DFT results

Calculations on the substitutional P-P pair on Cu sites in copper in Fm-3m (108-site supercell) with RPBE on rescaled r²SCAN geometries (remark: not checked against measurements; the two sharing one site, which wasn't tried, may be lower; only an order of magnitude, with no vibrational entropy) yield a common logarithm of the equilibrium pair formation constant at 100 °C (pairs over the product of unbound solutes, each normalised per host atom, at infinite dilution) of 1.0 and a common logarithm of the equilibrium pair formation constant at 400 °C (pairs over the product of unbound solutes, each normalised per host atom, at infinite dilution) of 0.8.
Calculations on the second intermediate in the aqueous cleavage of the Si-O bond of Si(NH2)(OH)2-OSiH3 (a cluster model of silicon oxynitride) by HF2⁻ (3 further explicit waters, etchant at 1 mol/L, associative path; at this point: adduct) with B3LYP-D4/C-PCM yield a Si-O bond distance (bond to the leaving group) of 1.743 angstrom.
With r²SCAN on r²SCAN+rVV10 geometries, we obtain for a Si atom (in C3H9Si; bonded to 3 C, and to N of the surface) of the adsorbed product of the step SiMe3(NMe2) → SiMe3* + NMe2* on bare (100) face of TiN (coverage 0.86 per nm²) (remark: the product may have lower forms) a Bader charge on Si in the ground state of 2.83 e.
With rev-vdW-DF2, we obtain for surface-bound SiF₂N(CH₃)₂ on silicon-terminated CoSi₂(111) (remark: this method missed its lab check) a formation energy with gas-phase CH₄, NH₃, SiH₄, HF and H₂ molecules as reference of -2.73 eV.
With ωB97M-V/SMD//B3LYP-D4, we obtain for the aqueous cleavage of the Al-O bond of AlF2(H2O)-OAl(OH)2(H2O) (a cluster model of Al2O3) by water (3 further explicit waters, in pure water, hydrolysis) (remark: this method missed its lab check; includes the metal's uptake of water; the metal may hold too few waters; forms with a further bridge, which can be much lower, were left out) a complexation free energy at 25 °C (reactant complex minus separated reactants) of -40.5 kJ mol⁻¹, a Gibbs free energy of activation for Al–O bond cleavage at 25 °C relative to the separated reactants of 9.4 kJ mol⁻¹ and a G(product complex) − G(separated reactants) at 25 °C of -11.3 kJ mol⁻¹.
Calculations on a C atom (in C6H18HfN3; bonded to 3 H and N; one of 6 alike) of the adsorbed product of the step Hf(NMe2)4 → Hf(NMe2)3* + NMe2* on clean monoclinic ZrO₂(-111) surface (coverage 0.75 per nm²) with PBEsol ΔSCF on r²SCAN+rVV10 geometries (remark: not checked against measurements; the product may have lower forms) yield a C 1s binding energy minus that of C bonded to 3 H and one N in Hf(NMe2)4 gas of -0.17 eV.
With r²SCAN with HSE06 band edges, we obtain for arsenic substituting for sulfur (As_S) in zincblende cadmium sulphide (in the growth that favours it most, with chemical potentials relative to the elements of -0.1 eV for As and -1.38 eV for S) (remark: an unsure finite-size correction; not checked against measurements) a formation energy E_f of the defect with charge +5 for a Fermi level at the top of the valence band of 0.39 eV.
Calculations on ruthenium interstitial in methylated silica glass (SiCOH) with two methyls per three silicon atoms (charge +1, mean over cells) with PBEsol on r²SCAN geometries (remark: not checked against measurements; the glass is a bond-switching model) yield an activation barrier for moving 10 Å from the ground-state site of 0.65 eV.
With transition-state theory on r²SCAN+rVV10, we obtain for the reaction BuCCH → C6H9* + H* (by C-H scission, opening one of the surface's Si-O bonds; BuCCH = 1-hexyne) on a-SiO₂ (4.1 OH/nm²) (1.45 nm² cell, gas at 10 Pa) (remark: this method missed its lab check on sticking probabilities; a higher saddle may lie on the way; one patch of a glass that a learned potential made; the slab has a lower form; with estimated vibrations) a log10 of the attempt frequency for reaction from the adsorbed state in s⁻¹ at 250 °C of 11.5 and a log10 of the forward rate constant from the adsorbed state (s⁻¹) at 250 °C of -7.4.
Calculations on BH₂N(CH₃)₂* dissociation to BHN(CH₃)₂* + H* at the (111) surface of molybdenum with harmonic transition-state theory on r²SCAN+rVV10//rev-vdW-DF2 (remark: the same calculation in rev-vdW-DF2 missed its lab check on barriers) yield a log10 k_fwd (s⁻¹) at 200 °C of 12.1, a log10 k_fwd (s⁻¹) at 300 °C of 12.3, a log10 k_fwd (s⁻¹) at 400 °C of 12.5, a log10 of the reverse rate coefficient in s⁻¹ per surface site at 300 °C, for unit coverages of the reacting species of 8.3 and a log10 of the reactive sticking probability at 300 °C of 0.0.
With r2SCAN meta-GGA, we obtain for interstitial P in zinc-blende GaP in F-43m (in its lowest form at each charge) (remark: not checked against measurements) a V_rel (q = +1, E_F = VBM) of 24.0 Å³, a defect relaxation volume in charge state +1 at E_F = E_CBM of 21.0 Å³, a (dE_f/dε_∥)_min over orientations, (001) biaxial strain, tension positive, q = +1, E_F = E_VBM of -230 meV/%, a maximum dE_f/dε over defect orientations for biaxial tensile strain in the (001) plane, q = +1, E_F at the VBM of 6 meV/%, a strain sensitivity of the defect formation energy under [110] uniaxial tensile stress, signed minimum over orientations (q = +1, Fermi level at VBM) of -121 meV/% and a max ∂E_form/∂ε for [110] uniaxial stress, tension positive, maximum taken over orientations, charge state q = +1, ε_F = VBM of 21 meV/%.
Calculations on substitutional Si on the Ga site at a pure-edge threading dislocation (b = a) in gallium(III) nitride in P6₃mc (Burgers vector 1/3⟨11-20⟩, line along [0001], glide plane (1-100), core structure: 8 ring, one defect per 10.4 Å of line) with r2SCAN meta-GGA yield a distance between Si and its closest neighboring atom at the core, charge +1 of 1.68 angstrom, a Löwdin Q(Si), core site, charge state +1 of 1.48 e, a core-centre distance of the minimum-energy site, charge +1 of 1.9 angstrom and a ΔV/V (Voronoi) of its most favorable site in the clean core (q = +1) of -8.3 %.
Calculations on an interstitial manganese atom (Mnᵢ) in wurtzite aluminum nitride with r2SCAN meta-GGA (remark: a lower state may be missing) yield an unpaired electron count at charge +4 of 3, an unpaired electron count at charge +3 of 2, an unpaired electron count at charge +1 of 0.0, an unpaired electron count at charge -1 of 2, a μ_Mn in the PAW sphere at defect charge state q = +4 of 2.67 μ_B and a μ_Mn in the PAW sphere at defect charge state q = +3 of 1.79 μ_B.
With r²SCAN ΔSCF, we obtain for interstitial H next to interstitial O in cubic Y2O3 in Ia-3 (charge +1, atom: O with 1 O at 1.48 Å and 3 Y at 2.21 to 2.35 Å, bonded to the defect's own O) (remark: such values missed their lab check) an O 1s core-level shift relative to the perfect crystal of 3.05 eV, an initial-state O 1s binding-energy shift with respect to the pristine crystal of 2.90 eV and a final-state term of the O 1s CLS (referenced to the defect-free bulk) of 0.15 eV.
With r²SCAN+rVV10, we obtain for pyridine(ads) on the bare (111) facet of Al (coverage 0.91 per nm², intact) a work function shift upon adsorption of -1.38 eV.
With HSE06 on r²SCAN geometries, we obtain for an O vacancy (charge +1; the missing O was bonded to 2 In and 2 Zn; nearest metals In at 2.2 Å, Zn at 2.4 Å, In at 2.5 Å, Zn at 2.6 Å and Ga at 3.7 Å) in underdense amorphous InGaZnO₄ of density 5.24 g/cm³ (remark: not checked against measurements; a learned potential made the glass; this form is never the stable one in HSE06) an overall ESR hyperfine broadening from In, Ga and H nuclei (standard deviation σ) of 325.2 mT, a residual In, Ga and H hyperfine-induced ESR width without the dominant nucleus (SD of the full spectrum about its centre) of 192.7 mT and a spin participation ratio (as a fraction of a cell of about 170 atoms) of 0.046.